First-principles data

At the r2SCAN meta-GGA level, Ag5F4I [I4/m, tetragonal] (lattice parameters set to Ag5F4Br values) shows a median ħω of optical transitions of 5.416 eV.
According to HSE06+BSE, ordered Mg0.25Cd0.75Se0.25Te0.75 [P3m1, trigonal] has a median ħω of optical transitions of 4.188 eV.
At the r2SCAN meta-GGA level, chalcopyrite AgGaSe2 [I-42d] (+2.25% shear strain between [001] and [110]) shows a median ħω of optical transitions of 4.833 eV, an E_strained − E_unstrained of 0.843 meV atom⁻¹ and a shear stress σs of 0.476 GPa.
At the HSE06+BSE level, the aluminum bismuth oxide AlBiO3 [C2/m, monoclinic] ((001) in-plane biaxial strain of -2%) shows a median ħω of optical transitions of 6.404 eV.
According to HSE06 hybrid DFT, the magnesium gallium tin nitride MgGa2SnN4 [Pmm2, orthorhombic] has a median ħω of optical transitions of 8.172 eV and an energy relative to the I-42m ordering of 46.71 meV atom⁻¹.
According to DFT (PBEsol), the lithium lutetium chloride LiLuCl4 [I41/a, tetragonal] has a median ħω of optical transitions of 8.585 eV and a hole effective mass (harmonic mean over directions) of 1.734 m_0.
At the r2SCAN meta-GGA level, ordered Sn0.75Ge0.25O2 [Immm, orthorhombic] ((001) in-plane biaxial strain of -1.6%) shows a median ħω of optical transitions of 10.34 eV, an E_strained − E_unstrained of 12.17 meV atom⁻¹ and an average of the two in-plane principal stresses (tension taken as positive) of -10.46 GPa.
At the HSE06+BSE level, ytterbium diiodide [Pnnm, orthorhombic] (under +1.8% shear between [001] and [100]) shows a median ħω of optical transitions of 6.028 eV.
At the r2SCAN meta-GGA level, the potassium barium mercury antimonide KBaHgSb [F-43m, cubic] shows a median ħω of optical transitions of 2.136 eV.
According to N12, ordered Ga0.4Al0.6P [Cm, monoclinic] (+1.5% strain along [100], no Poisson relaxation) has a median ħω of optical transitions of 4.724 eV.
According to r2SCAN meta-GGA, Zr2N2Te [Immm, orthorhombic] ((001) in-plane biaxial strain of +1%) has a median ħω of optical transitions of 4.264 eV, an E_strained − E_unstrained of 2.946 meV atom⁻¹ and an average of the two in-plane principal stresses (tension taken as positive) of 2.485 GPa.
At the r2SCAN meta-GGA level, NaLiGeTeO6 [R3, rhombohedral] (lattice parameters set to NaLiTiTeO6 values) shows a median ħω of optical transitions of 10.09 eV.